{"compound": "amorphous indium gallium zinc oxide with an atomic ratio of In:Ga:Zn = 1:1:2", "system": "O atom (bonded to 1 In, 1 Ga and 1 Zn; 3.83 Å from the defect) at interstitial H (charge -1; as H on metal; nearest metals In at 1.8 Å, In at 2.0 Å, In at 2.9 Å, Zn at 3.0 Å and Zn at 3.0 Å)", "method": "DFT (r2SCAN)", "remark": "such values missed their lab check; a learned potential made the glass; usually not the lowest form at this charge; includes a lasting rearrangement of the glass", "¹⁷O quadrupole coupling constant (C_Q) [MHz]": 5.46, "asymmetry parameter of the nuclear quadrupole interaction": 0.22}